Computed values

With PET-OMat-S (machine-learned potential), we obtain for CoMo2Ti3 in #123 an elastic modulus C44 of 22.48 GPa, a Poisson's ratio (Voigt–Reuss–Hill average) of 0.412, a speed of sound (longitudinal, polycrystalline) of 5.344 km/s, a polycrystalline shear wave velocity of 2.067 km/s and a ΘD (elastic) of 283.3 K.

With PET-MAD-S 1.6 (machine-learned potential), we obtain for In5IrZr in #123 an elastic modulus C44 of 31.37 GPa, a Poisson's ratio (Voigt–Reuss–Hill average) of 0.325, a speed of sound (longitudinal, polycrystalline) of 3.607 km/s, a polycrystalline shear wave velocity of 1.837 km/s and a ΘD (elastic) of 219.0 K.